{"formula": "CsPtNpS3", "sg": "#63", "xc": "r²SCAN+rVV10", "band centre from the Fermi level (filled shells, Np 5f) [eV]": -0.93, "electrons per atom (filled shells, S 3p)": 4.5, "band centre from the Fermi level (filled shells, S 3p) [eV]": -3.31}
{"formula": "YNi2Te3", "sg": "#11", "xc": "DFT-r2SCAN", "band centre from the Fermi level (filled shells, Te 5p) [eV]": -3.24}
{"formula": "Cs2CrPu2Se6", "sg": "C2/m", "xc": "r²SCAN+rVV10", "band centre from the Fermi level (filled shells, Pu 5f) [eV]": -1.31, "electrons per atom (filled shells, Se 4p)": 4.6, "band centre from the Fermi level (filled shells, Se 4p) [eV]": -2.47}
{"formula": "KCuPaS4", "sg": "P21/m", "xc": "DFT-r2SCAN", "band centre from the Fermi level (filled shells, Pa 5f) [eV]": -1.96, "electrons per atom (filled shells, S 3p)": 4.5, "band centre from the Fermi level (filled shells, S 3p) [eV]": -3.15}